First-principles data

[mBEEF] bridgmanite (MgSiO3) (Pnma), substitutional Ge impurity at the Mg site (Ge(Mg)), 1 in 8 (remark: doubtful: it includes the strain energy of another functional's geometry): substitutional energy = 6.2 eV